Calculated properties

Task: estimate the r2SCAN result for an O atom (bonded to 1 In and 2 Zn; 3.40 Å from the defect) at an O vacancy holding one H (charge -1; as H on metal; the missing O was bonded to 2 In, 1 Ga and 1 Zn; nearest metals Zn at 1.6 Å, In at 2.0 Å, In at 2.7 Å, Ga at 3.3 Å and Zn at 3.4 Å) in amorphous InGaZnO4 with a low mass density of 5.53 g cm⁻³ (remark: such values missed their lab check; a learned potential made the glass; metals trap two of the electrons, and in HSE06 such forms are almost never as stable as charge +1; includes a lasting rearrangement of the glass).
Answer: quadrupole coupling C_Q of ¹⁷O 4.77 MHz and field-gradient asymmetry η 0.66